[EAM (force field)] WPd12 (space group No. 204): shear modulus (Hill average) = 41.32 GPa, Young's modulus (Hill average) = 115.2 GPa, elastic constant C11 = 270.6 GPa, elastic constant C12 = 137.7 GPa, elastic constant C44 = 29.76 GPa, Poisson's ratio (Hill average) = 0.394
[PET-OMat-S (machine-learned potential)] PuAu5 (space group No. 191): shear modulus (Hill average) = 23.63 GPa, Young's modulus (Hill average) = 65.94 GPa, elastic constant C11 = 152.2 GPa, elastic constant C12 = 82.45 GPa, elastic constant C13 = 80.80 GPa, elastic constant C33 = 153.0 GPa
[MACE-MPA-0 (machine-learned potential)] BaYFe4P4 (space group No. 123), at 3 GPa: shear modulus (Hill average) = 57.45 GPa, Young's modulus (Hill average) = 142.5 GPa, elastic constant C11 = 219.9 GPa, elastic constant C12 = 62.83 GPa, elastic constant C13 = 66.85 GPa, elastic constant C33 = 84.09 GPa
[PET-MAD-S 1.6 (machine-learned potential)] Ag2HgSnS2Te2 (space group No. 42): shear modulus (Hill average) = 12.30 GPa, Young's modulus (Hill average) = 33.82 GPa, Poisson's ratio (Hill average) = 0.375, longitudinal speed of sound in a polycrystal = 3.180 km/s, transverse speed of sound in a polycrystal = 1.421 km/s, elastic Debye temperature = 155.1 K
[PET-MAD-S 1.6 (machine-learned potential)] ScRu2As2 (space group No. 139): shear modulus (Hill average) = 52.60 GPa, Young's modulus (Hill average) = 140.7 GPa, elastic constant C11 = 227.1 GPa, elastic constant C12 = 106.0 GPa, elastic constant C13 = 99.38 GPa, elastic constant C33 = 233.5 GPa
[PET-OMat-S (machine-learned potential)] Ru2CoAl3 (space group P4/mmm): shear modulus (Hill average) = 99.40 GPa, Young's modulus (Hill average) = 252.9 GPa, elastic constant C11 = 276.1 GPa, elastic constant C12 = 130.1 GPa, elastic constant C13 = 138.8 GPa, elastic constant C33 = 298.9 GPa
[MACE-MPA-0 (machine-learned potential)] BiGa2AlN4 (space group Ama2): shear modulus (Hill average) = 49.15 GPa, Young's modulus (Hill average) = 132.5 GPa, highest zone-centre vibration of the computed cell = 580.5 cm⁻¹, energy relative to the I-4 order = 3.072 meV/atom, Poisson's ratio (Hill average) = 0.348, longitudinal speed of sound in a polycrystal = 5.604 km/s
[MACE-MPA-0 (machine-learned potential)] Ba4Pt (space group Pm-3m): shear modulus (Hill average) = 9.07 GPa, Young's modulus (Hill average) = 23.33 GPa, elastic constant C11 = 35.04 GPa, elastic constant C12 = 9.75 GPa, elastic constant C44 = 7.24 GPa, Poisson's ratio (Hill average) = 0.286
[MEAM (force field)] Cr3Fe5 (space group Cmmm): shear modulus (Hill average) = 28.91 GPa, Young's modulus (Hill average) = 82.27 GPa, Poisson's ratio (Hill average) = 0.423, longitudinal speed of sound in a polycrystal = 5.325 km/s, transverse speed of sound in a polycrystal = 1.950 km/s, elastic Debye temperature = 288.9 K
[SevenNet-0 (machine-learned potential)] RuPt2AgCu4 (space group No. 166): shear modulus (Hill average) = 35.72 GPa, Young's modulus (Hill average) = 99.94 GPa, elastic constant C11 = 249.2 GPa, elastic constant C12 = 141.0 GPa, elastic constant C13 = 111.5 GPa, elastic constant C33 = 260.2 GPa
[MACE-MPA-0 (machine-learned potential)] CrFe2S4 (space group Cm): shear modulus (Hill average) = 51.00 GPa, Young's modulus (Hill average) = 121.8 GPa, Poisson's ratio (Hill average) = 0.194, longitudinal speed of sound in a polycrystal = 5.250 km/s, transverse speed of sound in a polycrystal = 3.234 km/s, elastic Debye temperature = 438.7 K
[DFT-PBEsol] Pb5SnSe3S3 (space group No. 123): shear modulus (Hill average) = 30.37 GPa, Young's modulus (Hill average) = 77.33 GPa, elastic constant C11 = 95.78 GPa, elastic constant C12 = 61.20 GPa, elastic constant C13 = 13.58 GPa, elastic constant C33 = 142.7 GPa
[PET-OMat-S (machine-learned potential)] VCo6Ge6 (space group No. 191): shear modulus (Hill average) = 94.01 GPa, Young's modulus (Hill average) = 238.2 GPa, elastic constant C11 = 275.2 GPa, elastic constant C12 = 100.1 GPa, elastic constant C13 = 100.5 GPa, elastic constant C33 = 399.8 GPa
[PET-OMAD-S (machine-learned potential)] Nb8In (space group No. 139): shear modulus (Hill average) = 25.02 GPa, Young's modulus (Hill average) = 70.91 GPa, elastic constant C11 = 165.2 GPa, elastic constant C12 = 135.5 GPa, elastic constant C13 = 121.1 GPa, elastic constant C33 = 196.7 GPa
[MACE-MPA-0 (machine-learned potential)] Nb2Fe2In (space group P4/mbm): shear modulus (Hill average) = 59.92 GPa, Young's modulus (Hill average) = 157.6 GPa, elastic constant C11 = 215.6 GPa, elastic constant C12 = 117.4 GPa, elastic constant C13 = 108.1 GPa, elastic constant C33 = 185.8 GPa
[MACE-MPA-0 (machine-learned potential)] Ni4Ru3Al (space group No. 47): shear modulus (Hill average) = 93.75 GPa, Young's modulus (Hill average) = 244.0 GPa, Poisson's ratio (Hill average) = 0.301, longitudinal speed of sound in a polycrystal = 5.903 km/s, transverse speed of sound in a polycrystal = 3.148 km/s, elastic Debye temperature = 452.4 K
[DFT-r2SCAN] BaSrPCl (space group R3m): shear modulus (Hill average) = 18.64 GPa, Young's modulus (Hill average) = 46.77 GPa, elastic constant C11 = 62.86 GPa, elastic constant C12 = 20.15 GPa, elastic constant C13 = 20.28 GPa
[PET-MAD-S 1.6 (machine-learned potential)] Cu4Ga2N (space group No. 141) (remark: doubtful: it relaxed to a cell whose proportions differ from the given one's by over 8%): shear modulus (Hill average) = 32.91 GPa, Young's modulus (Hill average) = 90.51 GPa, elastic constant C11 = 207.7 GPa, elastic constant C12 = 101.3 GPa, elastic constant C13 = 96.89 GPa, elastic constant C33 = 125.5 GPa
[PET-OMAD-S (machine-learned potential)] BaIn6Si2 (space group No. 123): shear modulus (Hill average) = 8.10 GPa, Young's modulus (Hill average) = 22.87 GPa, elastic constant C11 = 49.26 GPa, elastic constant C12 = 42.17 GPa, elastic constant C13 = 39.18 GPa, elastic constant C33 = 48.24 GPa
[DFT-PBEsol] In3PAs2 (space group I-4m2): shear modulus (Hill average) = 28.12 GPa, Young's modulus (Hill average) = 72.79 GPa, elastic constant C11 = 102.6 GPa, elastic constant C12 = 27.66 GPa, elastic constant C13 = 46.67 GPa, elastic constant C33 = 83.08 GPa
[PET-OMat-S (machine-learned potential)] Mn2Fe3Co2 (space group No. 107): shear modulus (Hill average) = 72.82 GPa, Young's modulus (Hill average) = 181.4 GPa, elastic constant C11 = 289.1 GPa, elastic constant C12 = 22.71 GPa, elastic constant C13 = 76.97 GPa, elastic constant C33 = 156.1 GPa
[PET-OMat-S (machine-learned potential)] magnesium monosulfide (MgS) (space group No. 160): shear modulus (Hill average) = 19.02 GPa, Young's modulus (Hill average) = 51.18 GPa, elastic constant C11 = 82.80 GPa, elastic constant C12 = 45.30 GPa, elastic constant C13 = 39.37 GPa, elastic constant C33 = 83.85 GPa
[SevenNet-0 (machine-learned potential)] Ti6C5S (space group No. 12): shear modulus (Hill average) = 139.9 GPa, Young's modulus (Hill average) = 351.0 GPa, Poisson's ratio (Hill average) = 0.255, longitudinal speed of sound in a polycrystal = 9.376 km/s, transverse speed of sound in a polycrystal = 5.379 km/s, elastic Debye temperature = 803.4 K
[PET-OMat-S (machine-learned potential)] KYNiCl6 (space group No. 149): shear modulus (Hill average) = 7.80 GPa, Young's modulus (Hill average) = 20.33 GPa, elastic constant C11 = 39.19 GPa, elastic constant C12 = 16.87 GPa, elastic constant C13 = 11.05 GPa, elastic constant C33 = 16.60 GPa
[MACE-MPA-0 (machine-learned potential)] MnFeGe (space group No. 59): shear modulus (Hill average) = 46.40 GPa, Young's modulus (Hill average) = 124.7 GPa, Poisson's ratio (Hill average) = 0.344, longitudinal speed of sound in a polycrystal = 5.064 km/s, transverse speed of sound in a polycrystal = 2.471 km/s, elastic Debye temperature = 348.3 K
[PET-OMat-S (machine-learned potential)] CrHf2Pd (space group Fm-3m): shear modulus (Hill average) = 47.30 GPa, Young's modulus (Hill average) = 128.6 GPa, elastic constant C11 = 211.1 GPa, elastic constant C12 = 121.9 GPa, elastic constant C44 = 49.21 GPa, Poisson's ratio (Hill average) = 0.359
[MACE-MPA-0 (machine-learned potential)] Ti2CoCu (space group No. 123): shear modulus (Hill average) = 21.08 GPa, Young's modulus (Hill average) = 60.06 GPa, elastic constant C11 = 147.8 GPa, elastic constant C12 = 125.4 GPa, elastic constant C13 = 126.3 GPa, elastic constant C33 = 140.5 GPa
[DFT-r2SCAN] Lu2Pd3ZnSi4 (space group No. 115): shear modulus (Hill average) = 46.96 GPa, Young's modulus (Hill average) = 126.4 GPa, elastic constant C11 = 194.4 GPa, elastic constant C12 = 83.54 GPa, elastic constant C13 = 123.1 GPa, elastic constant C33 = 187.3 GPa
[DFT-PBEsol] neptunium(III) chloride (NpCl3) (space group No. 176): shear modulus (Hill average) = 21.56 GPa, Young's modulus (Hill average) = 54.68 GPa, elastic constant C11 = 58.91 GPa, elastic constant C12 = 20.48 GPa, elastic constant C13 = 33.08 GPa, elastic constant C33 = 69.08 GPa
[PET-OMAD-S (machine-learned potential)] ZrCd2Sb (space group No. 119), in the unit cell of ZrZn2Sb: shear modulus (Hill average) = 75.33 GPa, Young's modulus (Hill average) = 198.8 GPa, elastic constant C11 = 253.4 GPa, elastic constant C12 = 193.4 GPa, elastic constant C13 = 126.8 GPa, elastic constant C33 = 258.4 GPa
[PET-OMat-S (machine-learned potential)] CdBe3S3Se (space group No. 25): shear modulus (Hill average) = 42.38 GPa, Young's modulus (Hill average) = 107.1 GPa, Poisson's ratio (Hill average) = 0.263, longitudinal speed of sound in a polycrystal = 5.976 km/s, transverse speed of sound in a polycrystal = 3.388 km/s, elastic Debye temperature = 430.5 K
[PET-OMat-S (machine-learned potential)] Sr3Al2Cd4 (space group No. 12): shear modulus (Hill average) = 16.96 GPa, Young's modulus (Hill average) = 43.14 GPa, Poisson's ratio (Hill average) = 0.272, longitudinal speed of sound in a polycrystal = 3.333 km/s, transverse speed of sound in a polycrystal = 1.866 km/s, elastic Debye temperature = 201.2 K